compound	symmetry	functional	incompressibility [GPa]
Pd4InGa3Sn4	P-43m, No. 215	PET-OMat-S (machine-learned potential)	74